Calculated properties

Formula	System	Theory	Remark	Result
amorphous InGaZnO4 cooled from the melt at 3 K/ps	O atom (bonded to 3 In and 1 Zn; 2.89 Å from the defect) at interstitial H (charge -1; as H on metal; nearest metals Zn at 1.8 Å, In at 2.0 Å, In at 2.4 Å, Ga at 2.7 Å and Ga at 2.7 Å)	r2SCAN meta-GGA	such values missed their lab check; a learned potential made the glass; usually not the lowest form at this charge	C_Q(¹⁷O) -2.23 MHz; EFG tensor asymmetry 0.36
a-InZnO (In:Zn = 5:1)	O atom (bonded to 3 In and 1 Zn; to 4 In without the defect; 3.13 Å from the defect) at an O vacancy holding one H (charge +1; as H on metal; the missing O was bonded to 4 In; nearest metals In at 2.0 Å, In at 2.2 Å, In at 2.8 Å, In at 3.0 Å and In at 3.6 Å)	LAK on r2SCAN geometries	such values missed their lab check; a learned potential made the glass; the sign means little, as η is near 1	C_Q(¹⁷O) 3.51 MHz
amorphous In-Zn oxide (In:Zn = 1:3)	O atom (bonded to 1 In and 3 Zn; 2.73 Å from the defect) (the higher in coupling of 2 such) at an O vacancy holding two H (charge 0; as two H on metals; the missing O was bonded to 2 In and 2 Zn; nearest metals Zn at 1.9 Å, Zn at 2.3 Å, In at 2.4 Å, In at 2.6 Å and Zn at 2.7 Å)	HSE06 on r2SCAN geometries	such values missed their lab check; a learned potential made the glass; includes a lasting rearrangement of the glass	C_Q(¹⁷O) 1.28 MHz
amorphous oxide with a metal composition of In:Ga:Zn = 3:2:1	O atom (bonded to 2 In and 1 Zn; 2.91 Å from the defect) at interstitial H (charge -1; as H on metal; nearest metals In at 1.7 Å, Zn at 2.8 Å, In at 3.1 Å, Ga at 3.2 Å and Ga at 3.2 Å)	r2SCAN meta-GGA	such values missed their lab check; a learned potential made the glass; usually not the lowest form at this charge; the sign means little, as η is near 1	C_Q(¹⁷O) 4.55 MHz; EFG tensor asymmetry 0.94